Computed values

solid C11H23PSi (SMILES C[Si](C)(C)P1C2CCCC1CCC2), molecular crystal, space group P21/c, 4 formula units per primitive cell
functional: rev-vdW-DF2
average Si-P bond distance: 2.286 Å
average Si-C bond distance: 1.891 Å
closest intermolecular H···H contact: 2.16 Å
closest intermolecular P···H contact: 2.93 Å
closest intermolecular C···H contact: 2.82 Å